Calculated properties

| crystal | symmetry | method | remark | lowest zone-center optical phonon frequency (negative if imaginary) [1/cm] |
|---|---|---|---|---|
| rhombohedral CaPdZnGa | R3m, rhombohedral | PBEsol | - | 75.69 |
| tetragonal Fe5Co3PdNi | P4mm, tetragonal | r²SCAN | doubtful: it relaxed to a cell whose proportions differ from the given one's by over 8% | 75.70 |
| Pd2Cu2Sn | C2/m | MACE-MPA-0 (machine-learned potential) | - | 88.38 |
| trigonal RbLi2AcBi2 | P-3m1, trigonal | PBEsol | - | 52.06 |
| rhombohedral VTi3C3N | R3m, rhombohedral | PET-OMAD-S (machine-learned potential) | - | 164.0 |
| monoclinic Fe4Pt2Pd2Ni | C2/m, monoclinic | PET-OMat-S (machine-learned potential) | - | 87.58 |
| monoclinic In3GaTeSe3 | Pm, monoclinic | PET-OMat-S+D3(BJ) (machine-learned potential) | - | 39.34 |
| orthorhombic Ba6Mg5Ag | Cmmm, orthorhombic | PBEsol | - | 24.12 |